Calculated properties

compound & space group & system & theory & remark & result \\
\hline
amorphous ternary oxide containing gallium and zinc in a mole ratio of 2 to 1 & - & O atom (bonded to 3 Ga at 1.81 to 1.92 Å), pristine structure from quench run 7 & LAK on r2SCAN geometries & such values missed their lab check; a learned potential made the glass & quadrupole coupling C_Q of ¹⁷O 5.00 MHz \\
Rh(CH2CHCH2)3 adsorbed on O-precovered Rh(111) with 5.1 O atoms per nm² & - & A = 1.57 nm² & rev-vdW-DF2 & this method missed its lab check on clean surfaces; an adsorbed state may be short-lived; it may split as it lands; it binds differently on the clean surface & change in adsorption energy from the clean surface (positive if weaker) 0.51 eV \\
α-cristobalite SiO2(101) with 4.9 single Si-OH groups per nm² & - & reaction O-SiH2(NEt2)* + O3 → O-SiH2(NEtCHMe-OOOH)* (oxidant's insertion; following O-H* + SiH2(NEt2)2 → O-SiH2(NEt2)* + HNEt2; the grafted Si is bonded to one O of the surface), surface supercell of 1.63 nm² & HSE06-D3(BJ)//r2SCAN+rVV10 with a CCSD(T) cluster correction & not checked against measurements; one determinant describes ozone poorly; other bonds change too & activation barrier (from an intermediate) 0.31 eV \\
hexagonal MoTe2 (2H, P63/mmc) with 6.25% Br occupancy of the Te site (1.6×10²¹ Br atoms/cm³) & - & 3D bulk layered phase, charge-neutral ordered dopants, undoped r2SCAN+rVV10 cell, dopant site with only a mirror plane (m), no spin-orbit & HSE06 on r2SCAN+rVV10 geometries & not checked against measurements; another form is close in energy, and other methods may prefer it & shift of the valence band edge on doping (aligned at the host's cores) -0.096 eV; spectral weight kept by the valence band edge 92 %; share of the valence band edge on Br 0.5 %; spin splitting of the valence band edge (minority minus majority) 0.054 eV \\
trigonal CTa2 & No. 164 & Au diffusing by the vacancy mechanism, replacing tantalum, with a tantalum-site vacancy as its partner & RPBE on r2SCAN geometries & not checked against measurements & solute-vacancy binding energy (positive if they attract) 1.06 eV \\
clean Ti(0001) & - & ordered monolayer of the thiol C18H38S (R-SH → RS* + ½ H2, R = octadecyl), molecules packed at 4.49 per nm², 1 to a cell & rev-vdW-DF2 & not checked against measurements; r2SCAN+rVV10's magnetism here may be an artefact & work function of the uncoated surface 4.60 eV \\
amorphous ternary oxide containing indium and gallium in a mole ratio of 1 to 5 & - & Ga atom (with a share of the trapped electrons; neighbours O at 1.94, 2.00, 2.01 and 2.20 Å; nearest metal Ga at 2.54 Å; 3.38 Å from the defect) at interstitial H (charge -1; as a hydroxyl; nearest metals Ga at 2.4 Å, Ga at 2.5 Å, Ga at 2.5 Å, Ga at 2.7 Å and Ga at 2.8 Å) & r2SCAN ΔSCF & not checked against measurements; a learned potential made the glass; metals trap two of the electrons, and in HSE06 such forms are almost never as stable as charge +1; without the cell's charged background, about 0.2 eV higher per unit of positive charge & core-level Ga 2p binding-energy shift (relative to its element's mean in the defect-free film) -0.25 eV \\
thermal ALD of RuAl on Al/Ru-terminated RuAl(110) from RuCp2, then Al(CH3CH(CH2)CH3)3 & - & doses: 10 Pa for 2 s then 100 Pa for 10 s, with 5 s purges & a mean-field microkinetic model on RPBE//rev-vdW-DF2 (worse than guessing on published processes) & this model missed its lab check; the model has no sink for the precursor's carbon, so any that stays limits growth; no growth of RuAl, with solid C favoured; that may be false, as this functional puts deposition too far uphill & net Al growth per cycle (300 °C) 0.00 atoms/nm²; net Ru growth per cycle (300 °C) 0.00 atoms/nm²; net Al growth per cycle (400 °C) 0.00 atoms/nm²; net Ru growth per cycle (400 °C) 0.00 atoms/nm² \\
gaseous SeOBr & - & name: bromooxoselenium & binary-encounter-Bethe (BEB) theory on G0W0 levels//ωB97X-D3(BJ) & this method missed its lab check & peak total electron-impact ionization cross section 9.42 Å² \\
hydroxyl-covered (0001) face of alpha-Al2O3 bearing 15.3 bridged OH groups per square nanometre & - & C atom (in C4H10AlO2; bonded to H, O and 2 C) of the adsorbed product of the step O-AlMe(OiPr)* + H2O2 → O-Al(OMe)(OiPr)* + H2O (earlier: AlMe2(OiPr) monomer binds at O-H and loses Me as CH4), adsorbed at a surface density of 0.73 × 10¹⁴ per cm² & PBEsol ΔSCF on r2SCAN+rVV10 geometries & not checked against measurements; the product may have lower forms & core-level C 1s binding-energy shift (relative to C bonded to H, O and 2 C in gaseous AlMe2(OiPr)) -1.80 eV \\
Ag at the Σ7 symmetric tilt GB with (321) boundary plane and [-111] rotation axis in fcc Ir & - & solute on the Ir site 2.5 Å away from the interface plane, boundary area of 0.83 nm² per solute atom & r²SCAN & this method missed its lab check & segregation energy from a substitutional site in bulk Ir (negative if bound) -0.17 eV \\
the reactant complex of the gas-phase ligand exchange GaF3 + Si(CH3)3(N(CH3)2) → Ga(N(CH3)2)F2 + SiF(CH3)3 & - & singlet & ωB97X-D3(BJ) & - & Si-F distance (bond that the reaction forms) 3.34 Å; Si-F Mayer bond order (bond that the reaction forms) 0.03 \\
CH2OH adsorbed on Si-terminated ZrSi2(021) (axes c < a < b) & - & - & r2SCAN+rVV10//rev-vdW-DF2 & the same calculation in rev-vdW-DF2 missed its lab check & formation energy (against CH4(g), H2O(g) and H2(g)) 0.29 eV \\
isolated Ge adatom on Cu(111) & - & - & transition-state theory on RPBE with r2SCAN+rVV10's prefactor & the same calculation in r2SCAN+rVV10 missed its lab check on barriers; only a scale, as the barrier is under 3 kT & rate per path of hopping in the easiest direction (25 °C) 1.7e+11 s⁻¹; rate per path of hopping in the easiest direction (100 °C) 2.8e+11 s⁻¹; rate per path of hopping in the easiest direction (250 °C) 4.8e+11 s⁻¹; rate per path of hopping in the easiest direction (400 °C) 6.5e+11 s⁻¹ \\
Al & Fm-3m & solute In on the (111) surface, unreconstructed, with the B step (close-packed, with a triangular microfacet), on the vicinal (332) surface with terraces 13.1 Å wide, one In per 8.5 Å of step & r2SCAN+rVV10 on rescaled PBEsol geometries & this method missed its lab check & binding energy to the step (from its best terrace site to its best step site, positive if it gathers at steps) 0.33 eV; change in the step energy per length (on moving the In from the terrace to the step) -39 meV/Å; log10 of the ratio of its best step site's occupancy to its best terrace site's (dilute Boltzmann estimate at 25 °C) 5.6; log10 of the ratio of its best step site's occupancy to its best terrace site's (dilute Boltzmann estimate at 200 °C) 3.5; log10 of the ratio of its best step site's occupancy to its best terrace site's (dilute Boltzmann estimate at 400 °C) 2.5 \\
oxygen vacancy near the a-Y2O3/a-SiO2 interface & - & 1.3 Å deep in the a-Y2O3 layer measured from interface 1, bonded to 4 Y & HSE06 & one site in one model & net spin moment (charge state +2) 0.00 μB; shortest distance across the vacancy, Y-Y (charge state +2) 3.76 Å \\